DFT results

DFT (r2SCAN) predicts that Mn3Co2As5 (P63/mmc, hexagonal) has a density of 6.87 g/cm³, an energy above competing phases of 27 meV/atom, a cohesive energy of 3.68 eV/atom and a states at Fermi level of 0.42 per eV per atom. r²SCAN+rVV10 gives Li6Rh4Pt8Ge3Si3 (C2/m) a magnetic moment of 0.0 μB/atom. hybrid DFT (HSE06) gives Nd4TeSe5 (P21/m) (remark: 4f levels left out) a theoretical band gap of 0.6 eV. r²SCAN+rVV10 gives K2LuHfO3N (Pmn21, orthorhombic) a density of 6.97 g/cm³, an energy above competing phases of 36 meV/atom and a cohesive energy of 5.92 eV/atom. r²SCAN+rVV10 gives a neutral Zn vacancy in Li16Zn8Al16Se37S2 (P1) (Zn-rich) a formation energy of 0.1 eV. DFT (r2SCAN) predicts that AlB4 (Pnma) has a bulk modulus of 183 GPa. r²SCAN+rVV10 predicts that Ba6PdBi2 (P-62m, hexagonal) has a density of 6.06 g/cm³, an energy above competing phases of 86 meV/atom, a cohesive energy of 3.28 eV/atom and a states at Fermi level of 0.87 per eV per atom. DFT (r2SCAN) gives Ti6Ni17Ge4Si3 (Fmm2, orthorhombic) a magnetic moment of 0.0 μB/atom.